[r2SCAN on r2SCAN+rVV10 geometries] hydroxylated monoclinic HfO2(-111) surface (2.3 terminal OH/nm², 2.3 bridging OH/nm²), Ti atom (in C6H15O3Ti; bonded to 3 O, and to 2 O of the surface) of the adsorbed product of the step O-Ti(OiPr)3* + H2O → O-Ti(OH)(OiPr)2* + iPrOH (earlier: Ti(OiPr)4 binds at O-H and loses OiPr as iPrOH), coverage = 0.76/nm2 (remark: the product may have lower forms): Bader atomic charge q(Ti) in the electronic ground state = 2.25 e, net Bader charge of the core-ionized titanium atom, core-hole charge included = 2.04 e, increase in the adsorbate's Bader electron population with the core hole (an overestimate of the charge transfer) = 0.56
[r2SCAN] interstitial Ti in amorphous HfSiO4, charge state +1, ground-state site in each structural model, averaged over models (remark: a learned potential made the glass; charge or spin leaves the guest in some cells): net atomic charge of Ti from Bader analysis = 1.62 e, M_tot = 1 μ_B
[r2SCAN] diniobium nitride [P-31m], interstitial titanium (Ti_i) diffusion: Bader charge on Ti at the saddle point = 0.57 e, μ(Ti) at the transition state = 0 μ_B, defect relaxation volume in the saddle-point configuration = 17.1 Å^3, shortest Ti–N separation in the transition-state geometry = 2.12 Å, shortest Ti–Nb separation in the transition-state geometry = 2.19 Å
[r2SCAN on r2SCAN+rVV10 geometries] bare, unpassivated (101) surface of the anatase polymorph of TiO2, surface Ti atom (bonded to 5 O, and to Cl of the adsorbate; 0.7 Å below the adsorbate-free surface's top heavy atom; one of 2 alike) beside intact adsorbed TaCl5, coverage = 0.86/nm2 (remark: less sure, as electrons probably drifted into a level that the hole pulls down): net Bader charge of the core-ionized titanium atom, core-hole charge included = 2.07 e
[r2SCAN on r2SCAN+rVV10 geometries] clean TiN(100) surface, surface Ti atom (bonded to 5 N and H; 0.2 Å below the adsorbate-free surface's top heavy atom) beside the adsorbed product of the step Ta(NtBu)(NEt2)3 → Ta(NtBu)(NEt2)2* + NEt2*, coverage = 0.86/nm2 (remark: the product may have lower forms): Bader atomic charge q(Ti) in the electronic ground state = 1.79 e, net Bader charge of the core-ionized titanium atom, core-hole charge included = 1.42 e
[r2SCAN] an extra Ti atom in hydrogenated amorphous silicon carbonitride (SiCN:H) with 39% H, charge +1, mean over cells (remark: the glass is a bond-switching model): Ti Bader charge, initial configuration of migration = 1.75 e, M_tot (initial state of migration) = 1 μ_B, nearest-neighbor distance of Ti in the initial state of migration = 1.85 Å, strain energy of the glass in the initial state of migration = 5.80 eV
[r2SCAN] interstitial Ti in amorphous Si4O5N2, defect charge +1, ensemble average over cells (remark: a learned potential made the glass; an electronic state is unsure; a saddle is unconfirmed): Ti Bader charge, transition-state configuration of migration = 1.39 e, total magnetisation at the diffusion saddle point = 3 μ_B, shortest interatomic distance to Ti at the migration transition state = 2.07 Å, network deformation energy of the glass in the activated state of the diffusion hop = 2.91 eV
[r2SCAN] divanadium nitride [P-31m], titanium substituting for vanadium (Ti_V): q_Bader(Ti) = 1.30 e, atomic magnetic moment of titanium = 0 μ_B, relaxation volume = 2.3 Å^3, d_min(Ti-N) = 2.02 Å
[r2SCAN] AuAl2 [Fm-3m], Ti on Au's site: q_Bader(Ti) = 0.42 e, atomic magnetic moment of titanium = 0 μ_B, relaxation volume = 4.4 Å^3, d_min(Ti-Al) = 2.59 Å
[r2SCAN on r2SCAN+rVV10 geometries] clean C54-TiSi2(001), surface Ti atom (bonded to 7 Si, and to O of the adsorbate; 0.1 Å above the adsorbate-free surface's top heavy atom) beside intact adsorbed SiMe3(OMe), coverage = 0.64/nm2 (remark: the thin slab distorts; the surface is metastable, as it has a lower form; at best metastable, as a reacted form is lower; a bond of the surface opens): Bader atomic charge q(Ti) in the electronic ground state = 1.33 e, net Bader charge of the core-ionized titanium atom, core-hole charge included = 0.94 e
[r2SCAN on r2SCAN+rVV10 geometries] β-Si3N4(0001) (6.0 NH2/nm², 6.0 NH/nm²), Ti atom (bonded to 4 O, and to N of the surface) of intact adsorbed Ti(OMe)4, coverage = 0.67/nm2 (remark: less sure, as electrons probably drifted into a level that the hole pulls down): net Bader charge of the core-ionized titanium atom, core-hole charge included = 2.02 e, increase in the adsorbate's Bader electron population with the core hole (an overestimate of the charge transfer) = 0.25